Calculated properties

We ran HSE06 band edges on the r2SCAN+rVV10 line-up on the short-circuited TiN(111)/Pca2_1-Hf<sub>0.5</sub>Zr<sub>0.5</sub>O<sub>2</sub>(001)/TiN(111) heterostructure with each electrode terminated by its Ti plane (8 cation planes thick, ordered alloy, rock-salt TiN strained to fit the film, abrupt single-domain model, polarization counted from cubic fluorite, with Zr in place of all the outermost cations at its top interface, polarized toward the top interface) (remark: this method missed its lab check; electrons in the film probably pin an interface's barrier) and found that its electron barrier (interface that the polarization points away from) is 1.27 eV, its electron barrier (interface that the polarization points toward) is 0.77 eV, its hole barrier (interface that the polarization points away from) is 4.48 eV and its hole barrier (interface that the polarization points toward) is 4.99 eV.